{"compound": "Ag2Na3F5", "space_group": "No. 71", "method": "PBE", "energy of formation [eV per atom]": -2.00}
{"compound": "Pt2S2SeTe", "space_group": "Cm", "system": "(010) surface, 7.5 Å film", "method": "PBE", "density of states within about 0.2 eV of the Fermi level [states/eV per atom]": 0.556}